compound; symmetry; system; method; remark; result
Al4GaP5; Cm; point defect v_Al^0 (site 3 of 4), 30-site supercell; r²SCAN+D3(BJ); doubtful; net spin moment of the cell 2.992 μB
Cd2Zn2S3Se; P3m1; P substituting for S (next to 3 Cd and 1 Zn), 8.33% P; AM05; doubtful: the moment doesn't fit the electron count, so bands are partly filled on this k-mesh; "net spin moment of the cell 0.556 μB; largest spin moment on one atom 0.219 μB"
α-cristobalite SiO2; P41212; neutral H interstitial, 24-atom cell; DFT (LDA); -; "net spin moment of the cell 1 μB; largest spin moment on one atom 0.762 μB"
anatase-type SnO2; -; point defect P_O, substituted fraction x = 1/20; DFT-PBEsol; -; "net spin moment of the cell 1 μB; largest spin moment on one atom 0.436 μB"
MoS2; -; point defect Cl_S in a sheet, x_Cl = 12.5%; DFT-PBEsol; doubtful: the moment doesn't fit the electron count, so bands are partly filled on this k-mesh; "net spin moment of the cell 0.518 μB; largest spin moment on one atom 0.123 μB"
AlIn3S6; R3; Pb substituting for Al, 1 in 4; DFT-PBEsol; doubtful: the moment doesn't fit the electron count, so bands are partly filled on this k-mesh; "net spin moment of the cell 0.781 μB; largest spin moment on one atom 0.099 μB"
SiGe5N8; I-4; point defect v_Ge^0 (site 2 of 2), 28-site supercell; MS2; -; "net spin moment of the cell 4.001 μB; largest spin moment on one atom 0.543 μB"
rutile MgF2; -; point defect v_Mg^0, +1.5% biaxial strain in the (001) plane, 24-atom supercell; DFT-PBE; -; "net spin moment of the cell 2 μB; largest spin moment on one atom 0.350 μB"
SnSi9; R3m; point defect Al_Sn, substituted fraction x = 1/4; r²SCAN+rVV10; doubtful: the moment doesn't fit the electron count, so bands are partly filled on this k-mesh; "net spin moment of the cell 0.546 μB; largest spin moment on one atom 0.041 μB"
matlockite-type YOCl; -; point defect Zr_Y, substituted fraction x = 1/8; DFT (LDA); -; "net spin moment of the cell 0.999 μB; largest spin moment on one atom 0.556 μB"
willemite-II Si3N4; I-43d; Sb substituting for Si, 1 in 12; DFT-PBEsol; doubtful: the moment doesn't fit the electron count, so bands are partly filled on this k-mesh; "net spin moment of the cell 0.761 μB; largest spin moment on one atom 0.149 μB"
PX-phase TiPbO3; -; point defect Bi_Pb, substituted fraction x = 1/8; vdW-DF-cx; doubtful; "net spin moment of the cell 0.006 μB; largest spin moment on one atom 0.001 μB"
MnTiSr2O6; Fm-3m; point defect v_Ti^0, 40-site supercell; DFT-PBEsol; not the ground state; "net spin moment of the cell 7.999 μB; largest spin moment on one atom 2.413 μB"
molybdomenite (PbSeO3); -; point defect Au_Pb, substituted fraction x = 1/6; DFT (LDA); -; "net spin moment of the cell 0.991 μB; largest spin moment on one atom 0.456 μB"
TaKO3; P4/mmm; point defect v_K^0, -1% biaxial strain in the (001) plane, 30-atom supercell; DFT-PBEsol; doubtful; "net spin moment of the cell 0.007 μB; largest spin moment on one atom 0.000 μB"
MnCoF4; Cmm2; neutral Mn-on-Co antisite, 24-atom cell; PBE+rVV10L; -; "net spin moment of the cell 1.999 μB; largest spin moment on one atom 4.537 μB"